First-principles data

Hf2BeZnB (Amm2) was studied in anisotropic Eliashberg theory in PBEsol, where its anisotropic Eliashberg Tc equals 0.0 K.
Si2O(PO4)2 (I4/m) was studied in r2SCAN, where its cell volume per atom equals 14.2 Å^3/atom.
CsTaF6 (R-3) was studied in HSE06, where its theoretical direct gap Eg^dir equals 8.73 eV.
W3SiP2 (P-62m) was studied in phonons alone in r2SCAN, at 300 K, where its electron mean free path λ at 300 K (r2SCAN) equals 7.4 nm.
TaO2(OH) (Ima2) was studied in r2SCAN+rVV10, where its polar well depth equals 12.5 meV atom⁻¹ and its energy barrier for polarization reversal equals 12.5 meV atom⁻¹.
Mg3Pd4Pb (Im-3m) was studied in r2SCAN, where its ΔHf equals -0.59 eV/atom.
KSe (P-62m) was studied in r2SCAN, where its density equals 2.82 g/cc, its energy relative to competing phases equals -35 meV atom⁻¹ and its crystal binding energy relative to isolated atoms equals 2.81 eV/atom.
rhombohedral LaOF was studied in r2SCAN, where its density equals 6.04 g/cc, its energy relative to competing phases equals -58 meV atom⁻¹ and its crystal binding energy relative to isolated atoms equals 6.71 eV/atom. In experiments on LaOF (CaF2 type, Fm-3m), the density is 6 g/cm³ (X-ray density from lattice constants, X-ray diffraction).
K4MgZnO4 (I222) was studied in r2SCAN, where its total magnetic moment per atom equals 0.00 μB/atom.
Within TASK, Sr(SCN)2 (C2/c) is found to have a theoretical min. direct gap minus Eg (TASK mGGA) of 0.02 eV.
SrHgTl2 (P4/mmm) was studied in r2SCAN, where its theoretical energy band gap equals 0.00 eV.
wurtzite-stannite Cu2CdSiS4 was studied in r2SCAN, averaged at 300 K, where its ⟨mh*⟩ equals 1.17 m_0.
Within r2SCAN+rVV10, K3BC2N2 (I4/mmm) is found to have a density of 2.09 g/cc, an energy relative to competing phases of 344 meV atom⁻¹ and a crystal binding energy relative to isolated atoms of 4.48 eV/atom.
Be2SiO4 (R-3) was studied in r2SCAN, where its total magnetic moment per atom equals 0.00 μB/atom.
Within r2SCAN, of the electrons alone, at long wavelengths, CaSnP2Se6 (P2_1) is found to have a n of 2.789 and a refractive index anisotropy (Δn) of 0.175.
Within G0W0 with spin-orbit coupling, Ca3In2As4 (Pnnm) is found to have a theoretical energy band gap of 1.04 eV.
Sr2NCl (R-3m) was studied in HSE06, where its theoretical energy band gap equals 2.88 eV.
Tl3OBr (Pmma) was studied in HSE06, where its theoretical energy band gap equals 1.04 eV.
LuIn11P12S48 (P2) (without spin polarization) was studied in r2SCAN+rVV10, where its cell volume per atom equals 24.1 Å^3/atom.
AgCrS2 (R3m) was studied in r2SCAN+rVV10, where its electron density-of-states effective mass equals 2.60 m_0, its smallest principal value of the conduction-band effective mass tensor equals 0.66 m_0, its maximum directional electron effective mass equals 0.87 m_0, its energy separation to the next conduction band at the CBM equals 0.60 eV, its hole DOS mass equals 2.79 m_0 and its minimum eigenvalue of the hole effective-mass tensor equals 1.44 m_0.
Within r2SCAN, BaAg2InSn (I4mm) is found to have a cell volume per atom of 27.2 Å^3/atom.
Within r2SCAN+rVV10, MoSe2 (P31m) is found to have a cell volume per atom of 21.0 Å^3/atom.
Within r2SCAN, LiAsF6 (Fm-3m) is found to have a total magnetic moment per atom of 0.00 μB/atom.
LiCu2P (Fm-3m) was studied in r2SCAN, where its cell volume per atom equals 11.7 Å^3/atom.